According to DFT (r2SCAN), osmium substituting for titanium in rutile titanium(IV) oxide (space group P42/mnm) (charge +4) (remark: such values missed their lab check) has an average change in oxygen 1s binding energy from its perfect-crystal value for 4 atoms 1.8 Å from the defect center (initial-state approximation) of 1.49 eV, an average change in oxygen 1s binding energy from its perfect-crystal value for 2 atoms 1.9 Å from the defect center (initial-state approximation) of 0.99 eV, an initial-state ΔEB(O 1s) w.r.t. perfect crystal (avg. of 4 atoms at r = 3.5 Å from defect center, lower-valued of 2 site types at this r) of -0.05 eV, an oxygen 1s initial-state chemical shift in binding energy, referenced to the perfect lattice and averaged over the 3 atoms in the higher-valued of 2 distinct sets lying 3.5 Å from the centre of the defect of 0.03 eV and an average change in oxygen 1s binding energy from its perfect-crystal value for 2 atoms 4.6 Å from the defect center (initial-state approximation) of 0.22 eV.
At the RPBE level, nickel at the Σ3 (111)[1-10] symmetric tilt grain boundary in fcc rhodium (one solute atom per 0.75 nm²) (remark: only its sign in r2SCAN was checked against measurements) shows a Δ(2γ_int) per solute atom in the Rice-Wang model, solute at its most stable site on either fracture surface (negative = embrittling) of -0.07 eV.
At the ωB97M-V//ωB97X-D3(BJ) level, gaseous Cr(CO)5(NCMe)⁺ (cation of: (acetonitrile)pentacarbonylchromium) shows a multiplicity of the most stable spin state of 2.
At the r²SCAN+rVV10 with HSE06 band edges level, boron substituting for aluminum in ordered AlSb0.75As0.25 (space group P-43m) (an ordered alloy, with the pure elements as reservoirs) (remark: not checked against measurements) shows a ΔHf (EF = E_VBM + Eg/2) of 2.11 eV and an equilibrium charge state for a mid-gap Fermi level of 0.00 e.
According to LAK on r²SCAN geometries, a Ga atom (bonded to 5 O; 2.91 Å from the defect) at an O vacancy holding two H (charge +2; as one H on metal and a hydroxyl; the missing O was bonded to 3 Ga; nearest metals Ga at 1.9 Å, Ga at 2.3 Å, Ga at 2.5 Å, Ga at 2.7 Å and Ga at 2.9 Å) in amorphous form of Ga2O3 (remark: such values missed their lab check; a learned potential made the glass) has a nuclear quadrupole coupling constant C_Q of ⁷¹Ga of 16.3 MHz.
According to r²SCAN+rVV10, the pseudomorphic Cu_2ML/W(110) surface (remark: the added element's arrangement is assumed) has a d-band center of surface-layer Cu relative to the Fermi level of -2.30 eV.
According to harmonic transition-state theory on rev-vdW-DF2, the elementary step Al(CH3)2Cl* → Al(CH3)2* + Cl* on RuAl(100) (Al termination) with CH3 pre-adsorbed at 6.5 per nm² (1.07 nm² cell) (remark: this method missed its lab check on clean surfaces' barriers; an adsorbed state may be short-lived; the saddle has no imaginary mode on a rigid slab; the layer rearranges into a higher form than its reference, and a lower one may exist; may be too fast, as any rise to the separated fragments isn't counted) has a log10 of the forward rate coefficient in s⁻¹ at 200 °C of -2.1, a log10 of the forward rate coefficient in s⁻¹ at 300 °C of -0.1 and a log10 of the forward rate coefficient in s⁻¹ at 400 °C of 1.3.
At the ωB97X-D3(BJ) level, the reactant-side complex on the gas-phase abstraction pathway from Nb(CH3O)5 + O to Nb(CH3O)4(HCHO) + OH (triplet) shows a net unpaired spin population on the atoms from the first reactant of 0.80.